Calculated properties

## FeAuSi₂ (space group P4/mmm)
r2SCAN results
calculated density: 9.55 g/cm^3
E_compound − E_competing phases: 446 meV atom⁻¹
atomization energy per atom: 4.12 eV atom⁻¹
D(EF): 0.32 per eV per atom

## NaNi₄O₈(001) surface (space group C2/m)
r2SCAN results
surface formation energy: 0.32 J m⁻²

## Ca₂MgO₃ (space group Pmn2₁)
r2SCAN results
formation enthalpy: -3.08 eV atom⁻¹

## Ba2As (space group I4/mmm)
r2SCAN+rVV10 results
calculated density: 5.23 g/cm^3
E_compound − E_competing phases: 65 meV atom⁻¹
D(EF): 0.49 per eV per atom

## Mg5CBi2 (space group C2/c)
r2SCAN+rVV10 results
net magnetization: 0.00 Bohr magnetons per atom

## Ti₂TcO₆ (space group Pnnm)
r2SCAN results
formation enthalpy: -2.76 eV atom⁻¹

## LaMnGa₃ (space group Pm3̄m), double counting: fixed, bands: pbesol, kelvin: 600
PBEsol+DMFT at 600 K with a fixed double counting results
percentage of magnetic-ion-derived states at the poorer edge of the DMFT gap Eg, reported as 0 if Eg is zero or set by a wide band: 0.00 %

## TiTaO₃ (space group P1̄)
r2SCAN+U results
volume per atom: 11.7 Å3/atom

## MnRu3 (space group Pmmn), double counting: fixed, bands: pbesol, kelvin: 600
PBEsol+DMFT at 600 K with a fixed double counting results
percentage of magnetic-ion-derived states at the poorer edge of the DMFT gap Eg, reported as 0 if Eg is zero or set by a wide band: 0.00 %

## CuAl₃Te₅(121̄) surface (space group P1)
r2SCAN results
remark: may be polar
surface formation energy: 0.42 J m⁻²

## Fe₄Ir (space group I4/m)
r2SCAN results
formation enthalpy: -0.13 eV atom⁻¹

## Fe2SBr2 (space group F222)
r2SCAN+rVV10 results
volume per atom: 24.4 Å3/atom

## Ti₂V₃P₅ (space group P6₃/mmc), no spin
r2SCAN+rVV10 results
computed energy band gap: 0.00 eV

## Hf₃Fe₃GaGe₂ (space group P6̄2m), double counting: fixed, bands: pbesol, kelvin: 600
PBEsol+DMFT at 600 K with a fixed double counting, paramagnetic results
charge gap of the paramagnetic DMFT solution: 0.0 eV
DMFT mass enhancement: 2.60
DMFT Sommerfeld coefficient per mole of formula units: 31.9 mJ/(mol K²)
largest screened local moment along one axis from paramagnetic DMFT: 0.96 μB
maximum root-mean-square z component of the instantaneous local moment in DMFT: 1.99 μB

## GeSbBr₈ (space group P1̄)
r2SCAN+rVV10 results
calculated density: 4.05 g/cm^3
E_compound − E_competing phases: 12 meV atom⁻¹
atomization energy per atom: 2.46 eV atom⁻¹

## In₂RuO₆ (space group P2/c)
r2SCAN results
maximum on-site magnetic moment: 0.84 μB
μ0M: 0.00 T
energy change from FM to the most stable non-FM ordering: -63 meV per magnetic atom